monoclinic O2Zr (space group No. 14), pair made of a C substitutional on O and a Mg substitutional on Zr (CO–MgZr), charge +1, spin 1/2, on the O site with 3 Zr at a mean 2.09 Å, about C1 symmetry, nucleus: Zr with 6 O at 2.02 to 2.33 Å and 1 C at 2.36 Å, 2.36 Å from the atom with the most spin | DD-PBE0 on HSE06 geometries (remark: this charge is never the stable one; the isotropic part is numerically unsure by about 3 MHz; the isotropic part lacks core polarization) | a_iso(⁹¹Zr) -0.71 MHz